At the transition-state theory on ωB97M-V//r2SCAN+rVV10 with a CCSD(T) cluster correction level, the reaction O-H* + O-SiF3* → (O)2SiF2* + HF (later ligand exchange; following O-H* + SiF4 → O-SiF3* + HF; the grafted Si is bonded to one O of the surface) on amorphous SiO2 with 4.1 OH per nm² (1.45 nm² cell) (remark: r2SCAN+rVV10 missed its lab check on barriers; a higher saddle may lie on the way; one patch of a glass that a learned potential made) shows a log10 of the rate constant in s⁻¹ at 100 °C of -2.8, a log10 of the rate constant in s⁻¹ at 200 °C of 0.0, a log10 of the rate constant in s⁻¹ at 300 °C of 1.9 and a log10 of the rate constant in s⁻¹ at 400 °C of 3.2.